formula	case	functional	remark	A_iso(⁶⁹Ga) [MHz]	dipolar hyperfine coupling T(⁶⁹Ga) (A∥ = A_iso + 2T) [MHz]
alpha-gallium nitride	cadmium–sulfur complex (Cd_Ga–S_N), charge +1, spin 1/2, about C1 symmetry, nucleus: Ga with 4 N at 1.94 Å, 1.94 Å from the atom with the most spin	HSE06	the isotropic part lacks core polarization	-97.1	1.65